Calculated properties

Ge$_2$S$_5$Sr$_2$ (space group #14) by r2SCAN meta-GGA -> electron DOS effective mass 1.6 m_e, conduction-band effective DOS at 300 K 5.1e+19 cm^-3, gap to the next-higher conduction band 0.00 eV, m$_h$* 1.7 m_e, valence-band density-of-states effective mass 3.0 m_e, effective valence band density of states (300 K) 1.3e+20 cm^-3
KNa$_2$O$_5$Os (space group #71) by r2SCAN meta-GGA -> V/N 13.5 Å³ per atom
Al$_6$Fe$_6$Y (space group #71) by r2SCAN meta-GGA -> formation energy -0.33 eV/atom
CuIn$_2$ (space group #70) by r2SCAN meta-GGA -> imaginary part of the dielectric constant due to interband transitions at 3 eV 8.4, imaginary part of the dielectric constant due to interband transitions at 5 eV 3.1
Bi$_3$Se$_8$Tl$_3$Zr (space group #166) by r2SCAN+rVV10 -> n(Zr 4d) per atom summed over filled states 2.6, n(Se 4p) per atom summed over filled states 4.6, barycentre of the filled part of the Se 4p band referenced to the valence band edge E$_v$ -2.24 eV
Cl$_{16}$Ga$_4$Hg$_{11}$P$_4$ (space group #12) by r2SCAN+rVV10 -> average volume of mercury atoms by Bader partitioning 29.5 Å³, average volume of gallium atoms by Bader partitioning 10.8 Å³, average volume of phosphorus atoms by Bader partitioning 21.1 Å³, average volume of chlorine atoms by Bader partitioning 32.9 Å³
CoHf$_6$In$_2$ (space group #189) by r2SCAN meta-GGA -> computed E$_g$^SOC 0.00 eV
BiGaMg (space group #62) by r2SCAN+rVV10 -> average volume of magnesium atoms by Bader partitioning 7.8 Å³, average volume of gallium atoms by Bader partitioning 25.2 Å³, average volume of bismuth atoms by Bader partitioning 43.3 Å³
Br$_2$FInV (space group #123) by r2SCAN+U -> Néel temperature T$_N$ 83 K, molecular-field ordering temperature 119 K, Curie–Weiss temperature -121 K, magnon bandwidth W 21 meV, maximum magnon propagation speed 8.9 km/s
Mo$_6$PbSe$_8$ Chevrel phase by r2SCAN meta-GGA -> average interband contribution to Im(ε) in the 800–2500 nm range 5.8
Be$_2$Br$_8$KNp (space group #148) by r2SCAN+rVV10 -> energy separation to the next valence band of the same spin 0.07 eV, energy offset to the valence-band maximum of the other spin channel 0.78 eV
Br$_2$I$_2$SeTl$_6$ (space group #12) by r2SCAN+rVV10 -> average volume of thallium atoms by Bader partitioning 32.3 Å³, average volume of selenium atoms by Bader partitioning 33.5 Å³, average volume of iodine atoms by Bader partitioning 45.8 Å³, average volume of bromine atoms by Bader partitioning 34.0 Å³